Computed values

Zr3Co2Pd in P4/mmm was studied in r2SCAN, where its absolute value of the nuclear quadrupole coupling constant of palladium equals 52.7 MHz and its highest zero-field quadrupole resonance frequency of the Pd nuclei equals 15.8 MHz.